Simulation summary

crystal; space group; functional; energy of formation [eV per atom]
Cs5CuSbAs; R3m; PBEsol; -0.34
Ga3NPAs; P3m1; r2SCAN; -0.26
AgY2Sc; P4/mmm; HSE06; -0.10
Hg3Zn5S7Se; P3m1; r²SCAN+SOC; -0.67